amorphous form of InGaZnO₄, Zn atom (bonded to 4 O; 2.31 Å from the defect) at interstitial H (charge -1; as a hydroxyl; nearest metals Zn at 2.3 Å, Ga at 2.3 Å, Ga at 2.5 Å, Ga at 2.6 Å and Zn at 2.9 Å) by HSE06 on r2SCAN geometries (remark: such values missed their lab check; a learned potential made the glass; it may ionize in a larger cell; metals trap two of the electrons, and in HSE06 such forms are almost never as stable as charge +1) -> electric quadrupole interaction constant C_Q(⁶⁷Zn) -15.9 MHz